Simulation summary

CsInCdBr6 [P312]
functional: HSE06
cell volume per atom: 40.1 Å³/atom

K2MgZnF6 [Fm-3m]
functional: PBEsol
one-third of the trace of the high-frequency dielectric tensor: 2.229
isotropic average of the lattice thermal conductivity tensor at 300 K: 3.030 W/(m K)
average lattice thermal conductivity of the isotopically pure crystal at 300 K: 3.039 W/(m K)
n_∞ (orientational average): 1.493
optical anisotropy Δn (n_e − n_o): 0.000

Al2TeS4 [C2/m]
functional: PET-MAD-S 1.6+D3(BJ) (machine-learned potential)
Voigt–Reuss–Hill shear modulus: 15.59 GPa
aggregate Young's modulus Y (VRH): 38.25 GPa
Poisson's ratio from the Hill-averaged bulk and shear moduli: 0.227

LaTiTaO6 [P-31c], -0.5% (0001) biaxial strain
functional: LDA
calculated direct band gap: 3.507 eV

Ti2VMoN2 [Imm2], -2% [001] uniaxial strain
functional: MACE-MPA-0 (machine-learned potential)
remark: without LO-TO splitting
top zone-centre optical mode: 590 cm⁻¹

TiMnAu4 [Cmmm]
functional: r2SCAN
cell volume per atom: 16.8 Å³/atom

NiCuSb2 [P-3m1]
functional: PBEsol
K_0: 109 GPa

lithium zinc antimonide (LiZnSb) [F-43m]
functional: PBEsol
Poisson's ratio from the Hill-averaged bulk and shear moduli: 0.246
speed of sound (longitudinal, polycrystalline): 4.088 km/s
polycrystalline shear wave velocity: 2.373 km/s
elastic-constant Debye temperature T_D: 284.7 K

silicon(IV) oxide (SiO2) [P-3m1]
functional: HSE06+D3(BJ)
calculated energy band gap: 8.63 eV
expt.: SiO2 (quartz, P3121): band gap 9.0 eV (approximate)

LiIBr2 [P63/mmc], +2% uniaxial strain along [1-100], other dimensions held
functional: HSE06
calculated energy band gap: 1.80 eV

ZrNi2In3 [P6/mmm]
functional: PBEsol
product of resistivity and electron mean free path in the ab plane: 14.45 10⁻¹⁶ Ω m²
ρ × λ parallel to the c axis: 17.04 10⁻¹⁶ Ω m²
Poisson's ratio from the Hill-averaged bulk and shear moduli: 0.303
speed of sound (longitudinal, polycrystalline): 4.731 km/s
polycrystalline shear wave velocity: 2.517 km/s
elastic-constant Debye temperature T_D: 319.2 K

Na2ZnGeTe4 [I-4]
functional: r2SCAN
wavenumber of the lowest-lying optical phonon at the Brillouin zone centre (negative if imaginary): 33.29 cm⁻¹

Sr3W2O9 [R-3m]
functional: PBEsol
calculated direct band gap: 2.543 eV

YNiCu [P-6m2]
functional: PBEsol
K_0: 100 GPa

Li2MgCl4 [Cmmm]
functional: PBEsol+D3(BJ)
remark: doubtful
m_h* (harmonic average over directions): 1.478 m0

CsRb2Br3F6 [C2/m]
functional: PBEsol
calculated energy band gap: 2.95 eV

Ti3Ga [Pm-3n]
functional: PBEsol+DMFT
largest long-lived d-shell local moment in the paramagnetic state: 0.248 Bohr magnetons
largest equal-time local magnetic moment of any d shell: 1.665 Bohr magnetons
ratio of the quasiparticle effective mass to the band mass: 1.286

Be3Hg5S6Se2 [P3m1]
functional: PBEsol
wavenumber of the lowest-lying optical phonon at the Brillouin zone centre (negative if imaginary): 10.87 cm⁻¹

Y3Cd2Ag [P4/mmm]
functional: LDA
cell volume per atom: 23.0 Å³/atom

Zr2TiTe6 [P-3m1]
functional: HSE06+D3(BJ)
wavenumber of the lowest-lying optical phonon at the Brillouin zone centre (negative if imaginary): 32.07 cm⁻¹

WTaN2 [P3m1]
functional: HSE06
average DOS within approximately ±0.2 eV of the Fermi level: 0.594 states/eV per atom
⟨v_F⟩: 3.191 10⁵ m/s

AgCu2SbTe4 [I-42m]
functional: PBEsol
wavenumber of the lowest-lying optical phonon at the Brillouin zone centre (negative if imaginary): 38.90 cm⁻¹

BeMn4Se2Te3 [Cm], constrained to the BeCd4Se2Te3 lattice
functional: r2SCAN
remark: without LO-TO splitting
top zone-centre optical mode: 411 cm⁻¹

ordered InP0.4Sb0.6 [I-4m2]
functional: r2SCAN
a-axis lattice constant: 4.451 Å
length of lattice vector c: 31.49 Å
mass per unit volume: 5.331 g cm⁻³
average nearest-neighbor distance: 2.693 Å